Calculated properties

Task: estimate the GGA-PBEsol result for Y₂C (diyttrium carbide) [Cmcm, No. 63].
Answer: energy of formation -0.25 eV per atom

Task: estimate the GGA-PBEsol result for Ba₄P₂O [Cmce, No. 64] (+0.5% biaxial strain in the (001) plane).
Answer: energy relative to the unstrained cell 0.270 meV/atom and mean in-plane stress, positive in tension 0.284 GPa

Q: What does DD-PBE0 give for rock-salt BaO [Fm-3m] (+3% shear strain between [001] and [110]) (remark: doubtful: differences from other cells or methods may come from unequal k-meshes, smearings or other settings)?
A: The calculated smallest direct gap is 3.934 eV.
As measured, unstrained BaO (NaCl type, Fm-3m) has a smallest direct gap of 3.98 eV (single crystal, 2 K, direct gap at X point).

Q: What does GW (G₀W₀@PBE) give for ScSeCl [F-43m]?
A: The calculated band gap is 2.65 eV.

Task: estimate the SCAN+rVV10 result for GaAl₄P₂As₃ [I-4m2, No. 119].
Answer: volume 21.7 Å³ per atom

Task: estimate the GGA-PBEsol result for Nb₄VZn [Amm2, No. 38].
Answer: longitudinal speed of sound in a polycrystal 5.369 km/s, transverse speed of sound in a polycrystal 2.417 km/s and elastic Debye temperature 321.1 K

Task: estimate the HSE result for Y₂Al [I4/mcm, No. 140] (on the lattice of Y2Ga).
Answer: calculated band gap 0.00 eV

Q: What does HSE06+D3 give for ZrSnSSe₃ [P3m1, No. 156] (at 1 GPa) (remark: without LO-TO splitting)?
A: The top optical phonon is 321 cm⁻¹.

Q: What does r²SCAN give for CsLaPbF₆ [P3, No. 143]?
A: The calculated band gap is 5.75 eV.

Task: estimate the GGA-PBEsol result for AlB₂N₃ [P6₃mc, No. 186] (at 4 GPa) (remark: without LO-TO splitting).
Answer: top optical phonon 1251 cm⁻¹

Task: estimate the HSE result for CsBaIrH₆ [F-43m, No. 216] (remark: doubtful).
Answer: hole mass (harmonic mean over directions) 8.518 m_e

Q: What does PBEsol+DMFT give for Na2RuO2Cl4 [I4/mmm]?
A: The largest lasting moment of a d shell in the paramagnet is 0.021 μB and the largest instantaneous moment of a d shell is 1.528 μB.

Task: estimate the optPBE-vdW result for infinite-layer SrCuO2 [P4/mmm] (+1.6% biaxial strain in the (001) plane, other dimensions held).
Answer: lowest optical phonon at the zone centre (negative if imaginary) 133.9 cm⁻¹

Q: What does mBJ give for spinel ZnSc₂O₄?
A: The mean electron mass is 0.76 electron masses.

Task: estimate the HSE result for CsRbN3I [P4212].
Answer: energy of mixing from Rb2N3I and Cs2N3I in the P4/mbm structure 5.176 meV/atom

Task: estimate the optPBE-vdW result for TiPSe [Immm, No. 71].
Answer: density of states within about 0.2 eV of the Fermi level 0.173 states/eV per atom